Mn2GeO6 (P42/mnm) by hybrid DFT (HSE06) → computed minimum vertical gap between the valence and conduction bands 2.23 eV
LaWB4 (Pbam, orthorhombic) by r2SCAN+rVV10 → computed minimum vertical gap between the valence and conduction bands 0.39 eV, computed E_gap with SO coupling 0.32 eV